First-principles data

r2SCAN gives a neutral O monovacancy (site 4 of 4) in ZnV$_{2}$O$_{4}$ [R3m, #160] (28-atom cell, from the pure elements) a ΔE$_{f}$ of 5.37 eV.
HSE06 predicts that Sn$_{2}$Pb$_{2}$HgSe$_{5}$ [Cm, #8] (remark: doubtful: the cells may differ in a second way, such as a distortion that only some of them made, so their differences needn't come from the stated change) has a computed energy band gap of 0.49 eV.
r2SCAN gives Ag$_{2}$TlAlS$_{4}$ [I$\bar{4}$, #82] a B$_{0}$ of 61 GPa.
r2SCAN gives a 2D sheet of Mn$_{2}$CoO$_{6}$ an electron affinity (EA) of 7.61 eV.
Stillinger-Weber (force field) gives ordered Cd$_{0.25}$Zn$_{0.75}$S$_{0.5}$Se$_{0.5}$ [Cm, #8] a B$_{0}$ of 73 GPa.
PBEsol gives SrPdCuAsSb(100) [P4/nmm, #129] (9.0 Å film) an E$_{surf}$ of 0.77 J m-2.
r2SCAN predicts that a neutral C interstitial in Ta$_{2}$Mo$_{3}$CrC$_{6}$ [P3m1, #156] (48-atom cell, from the pure elements) has a ΔE$_{f}$ of 0.12 eV.
HSE06 predicts that a Ga dopant on a B site in magnesium boronitride (Mg$_{3}$BN$_{3}$) [P6$_{3}$/mmc, #194] (1 in 8) has a computed maximum gap around the Fermi energy of 2.349 eV and a computed energy of the lowest unoccupied state relative to the highest occupied state of 2.349 eV.
PBEsol predicts that W substituting for Ta (site 2 of 2) in TaSi2C3 [Cm] (1 in 6) has a substitution energy E$_{sub}$ of 0.96 eV.
SevenNet-0 (machine-learned potential) gives Br substituting for Se in Cd4SSeTe2 [Amm2] (1 in 4) a substitution energy E$_{sub}$ of -0.42 eV.
SG4 predicts that Rb4CaCdSn2 [C2/m] has a ΔE$_{f}$ of -0.13 eV atom⁻¹.
r2SCAN gives neutral H in an interstitial position in Au$_{2}$Bi$_{3}$ [P6$_{3}$/mmc, #194] (30-atom cell, Au-rich) a ΔE$_{f}$ of 0.83 eV.